A Ga atom (neighbours O at 1.86, 1.86, 1.87, 2.16 and 2.18 Å; nearest metal In at 3.02 Å) in non-crystalline InGaZnO4 formed by cooling at 270 kelvin per picosecond (defect-free, quenched sample 5) was studied in LAK ΔSCF on r²SCAN geometries (remark: not checked against measurements; a learned potential made the glass), where its core-level Ga 2p binding-energy shift (relative to its element's mean in the defect-free film) equals 0.31 eV.